## Th2AsI2 in P-3m1
r²SCAN+rVV10 results
plasma energy ħω_p: 3.06 eV
square root of the mean-square Fermi velocity: 5.33 ×10⁵ m/s
resistivity–mean free path product (ρλ): 30.6 ×10⁻¹⁶ Ω m²
minimum plasma frequency: 0.45 eV
maximum plasma energy ħω_p: 3.74 eV
ρλ along the most favorable axis: 20.6 ×10⁻¹⁶ Ω m²

## La5Cu3 in P4/mmm
r²SCAN results
plasma energy ħω_p: 3.32 eV
square root of the mean-square Fermi velocity: 3.54 ×10⁵ m/s
resistivity–mean free path product (ρλ): 17.0 ×10⁻¹⁶ Ω m²
minimum plasma frequency: 0.90 eV
maximum plasma energy ħω_p: 4.02 eV
ρλ along the most favorable axis: 11.6 ×10⁻¹⁶ Ω m²

## PdPtIn in C2/m
r²SCAN results
plasma energy ħω_p: 5.43 eV
square root of the mean-square Fermi velocity: 8.08 ×10⁵ m/s
resistivity–mean free path product (ρλ): 13.9 ×10⁻¹⁶ Ω m²
minimum plasma frequency: 3.91 eV
maximum plasma energy ħω_p: 6.90 eV
ρλ along the most favorable axis: 9.04 ×10⁻¹⁶ Ω m²

## BaIr4Ga6 in P-6m2
r²SCAN results
plasma energy ħω_p: 4.10 eV
square root of the mean-square Fermi velocity: 5.19 ×10⁵ m/s
resistivity–mean free path product (ρλ): 16.4 ×10⁻¹⁶ Ω m²
minimum plasma frequency: 3.10 eV
maximum plasma energy ħω_p: 5.59 eV
ρλ along the most favorable axis: 9.42 ×10⁻¹⁶ Ω m²

## HfNiGe in Pnma
r²SCAN results
plasma energy ħω_p: 1.10 eV
square root of the mean-square Fermi velocity: 2.65 ×10⁵ m/s
resistivity–mean free path product (ρλ): 121 ×10⁻¹⁶ Ω m²
minimum plasma frequency: 0.86 eV
maximum plasma energy ħω_p: 1.33 eV
ρλ along the most favorable axis: 87.8 ×10⁻¹⁶ Ω m²

## Ba5Ca in P4/mmm
r²SCAN results
plasma energy ħω_p: 1.87 eV
square root of the mean-square Fermi velocity: 3.28 ×10⁵ m/s
resistivity–mean free path product (ρλ): 49.5 ×10⁻¹⁶ Ω m²
minimum plasma frequency: 1.76 eV
maximum plasma energy ħω_p: 2.07 eV
resistivity–mean free path product along the worst axis: 55.1 ×10⁻¹⁶ Ω m²

## La8RuSn2 in C2/m
r²SCAN results
plasma energy ħω_p: 2.27 eV
square root of the mean-square Fermi velocity: 2.42 ×10⁵ m/s
resistivity–mean free path product (ρλ): 25.1 ×10⁻¹⁶ Ω m²
minimum plasma frequency: 1.84 eV
maximum plasma energy ħω_p: 2.67 eV
ρλ along the most favorable axis: 19.2 ×10⁻¹⁶ Ω m²

## NaTl in P63/mmc
r²SCAN results
plasma energy ħω_p: 2.15 eV
square root of the mean-square Fermi velocity: 5.22 ×10⁵ m/s
resistivity–mean free path product (ρλ): 59.5 ×10⁻¹⁶ Ω m²
minimum plasma frequency: 0.88 eV
maximum plasma energy ħω_p: 2.56 eV
ρλ along the most favorable axis: 42.2 ×10⁻¹⁶ Ω m²

## AgCuGeF6 in P-31c
r²SCAN results
plasma energy ħω_p: 0.50 eV
square root of the mean-square Fermi velocity: 1.38 ×10⁵ m/s
resistivity–mean free path product (ρλ): 533 ×10⁻¹⁶ Ω m²
minimum plasma frequency: 0.49 eV
maximum plasma energy ħω_p: 0.50 eV
ρλ along the most favorable axis: 506 ×10⁻¹⁶ Ω m²

## RbPtPb in C2/m
r²SCAN results
plasma energy ħω_p: 3.34 eV
square root of the mean-square Fermi velocity: 7.05 ×10⁵ m/s
resistivity–mean free path product (ρλ): 33.5 ×10⁻¹⁶ Ω m²
minimum plasma frequency: 1.08 eV
maximum plasma energy ħω_p: 5.38 eV
ρλ along the most favorable axis: 13.8 ×10⁻¹⁶ Ω m²

## Y12MgNi6 in Im-3
r²SCAN results
plasma energy ħω_p: 1.42 eV
square root of the mean-square Fermi velocity: 1.24 ×10⁵ m/s
resistivity–mean free path product (ρλ): 32.8 ×10⁻¹⁶ Ω m²
current spin polarization: -17 %

## Sr5PtAg2 in C2/c
r²SCAN results
plasma energy ħω_p: 2.11 eV
square root of the mean-square Fermi velocity: 3.36 ×10⁵ m/s
resistivity–mean free path product (ρλ): 39.4 ×10⁻¹⁶ Ω m²
minimum plasma frequency: 1.95 eV
maximum plasma energy ħω_p: 2.20 eV
ρλ along the most favorable axis: 37.4 ×10⁻¹⁶ Ω m²

## MnRhPd14 in Amm2
r²SCAN results
plasma energy ħω_p: 4.78 eV
square root of the mean-square Fermi velocity: 3.55 ×10⁵ m/s
resistivity–mean free path product (ρλ): 10.1 ×10⁻¹⁶ Ω m²
minimum plasma frequency: 4.16 eV
maximum plasma energy ħω_p: 5.06 eV
ρλ along the most favorable axis: 8.80 ×10⁻¹⁶ Ω m²

## Tb3CuAl3Ge2 in P-62m
r²SCAN results
plasma energy ħω_p: 3.47 eV
square root of the mean-square Fermi velocity: 4.92 ×10⁵ m/s
resistivity–mean free path product (ρλ): 20.8 ×10⁻¹⁶ Ω m²
minimum plasma frequency: 2.96 eV
maximum plasma energy ħω_p: 3.70 eV
ρλ along the most favorable axis: 18.3 ×10⁻¹⁶ Ω m²

## CaMg3Zn in P21/m
r²SCAN results
plasma energy ħω_p: 4.84 eV
square root of the mean-square Fermi velocity: 6.82 ×10⁵ m/s
resistivity–mean free path product (ρλ): 15.7 ×10⁻¹⁶ Ω m²
minimum plasma frequency: 4.02 eV
maximum plasma energy ħω_p: 5.78 eV
ρλ along the most favorable axis: 11.7 ×10⁻¹⁶ Ω m²

## Ba2Zr2O5 in P4/mmm
r²SCAN results
plasma energy ħω_p: 0.84 eV
square root of the mean-square Fermi velocity: 3.20 ×10⁵ m/s
resistivity–mean free path product (ρλ): 238 ×10⁻¹⁶ Ω m²
minimum plasma frequency: 0.80 eV
maximum plasma energy ħω_p: 0.86 eV
ρλ along the most favorable axis: 228 ×10⁻¹⁶ Ω m²

## Y5CoIn2 in Pbam
r²SCAN results
plasma energy ħω_p: 1.42 eV
square root of the mean-square Fermi velocity: 2.01 ×10⁵ m/s
resistivity–mean free path product (ρλ): 53.8 ×10⁻¹⁶ Ω m²
minimum plasma frequency: 1.24 eV
maximum plasma energy ħω_p: 1.56 eV
ρλ along the most favorable axis: 46.8 ×10⁻¹⁶ Ω m²

## NiPd2Sb6 in P-31m
r²SCAN results
plasma energy ħω_p: 3.81 eV
square root of the mean-square Fermi velocity: 5.92 ×10⁵ m/s
resistivity–mean free path product (ρλ): 21.5 ×10⁻¹⁶ Ω m²
minimum plasma frequency: 3.67 eV
maximum plasma energy ħω_p: 4.06 eV
ρλ along the most favorable axis: 19.4 ×10⁻¹⁶ Ω m²

## La2ZnO2 in I4/mmm
r²SCAN results
plasma energy ħω_p: 3.39 eV
square root of the mean-square Fermi velocity: 4.37 ×10⁵ m/s
resistivity–mean free path product (ρλ): 22.4 ×10⁻¹⁶ Ω m²
minimum plasma frequency: 1.60 eV
maximum plasma energy ħω_p: 3.99 eV
ρλ along the most favorable axis: 16.6 ×10⁻¹⁶ Ω m²

## C15 MgZn2 in Fd-3m
r²SCAN results
plasma energy ħω_p: 6.31 eV
square root of the mean-square Fermi velocity: 11.6 ×10⁵ m/s
resistivity–mean free path product (ρλ): 15.2 ×10⁻¹⁶ Ω m²

## CaZn3Si2 in C2/m
r²SCAN results
plasma energy ħω_p: 3.00 eV
square root of the mean-square Fermi velocity: 5.90 ×10⁵ m/s
resistivity–mean free path product (ρλ): 34.4 ×10⁻¹⁶ Ω m²
minimum plasma frequency: 2.52 eV
maximum plasma energy ħω_p: 3.35 eV
ρλ along the most favorable axis: 28.9 ×10⁻¹⁶ Ω m²

## La3Ni2Rh2Ge4 in Immm
r²SCAN results
plasma energy ħω_p: 3.47 eV
square root of the mean-square Fermi velocity: 3.82 ×10⁵ m/s
resistivity–mean free path product (ρλ): 16.4 ×10⁻¹⁶ Ω m²
minimum plasma frequency: 2.23 eV
maximum plasma energy ħω_p: 4.00 eV
ρλ along the most favorable axis: 12.5 ×10⁻¹⁶ Ω m²

## Hf4CS5 in C2/m
r²SCAN results
plasma energy ħω_p: 3.30 eV
square root of the mean-square Fermi velocity: 5.17 ×10⁵ m/s
resistivity–mean free path product (ρλ): 25.2 ×10⁻¹⁶ Ω m²
minimum plasma frequency: 2.11 eV
maximum plasma energy ħω_p: 4.39 eV
ρλ along the most favorable axis: 15.7 ×10⁻¹⁶ Ω m²

## Ca2Ga3Al5 in Ibam
r²SCAN results
plasma energy ħω_p: 3.82 eV
square root of the mean-square Fermi velocity: 7.08 ×10⁵ m/s
resistivity–mean free path product (ρλ): 25.9 ×10⁻¹⁶ Ω m²
minimum plasma frequency: 2.55 eV
maximum plasma energy ħω_p: 4.64 eV
ρλ along the most favorable axis: 18.9 ×10⁻¹⁶ Ω m²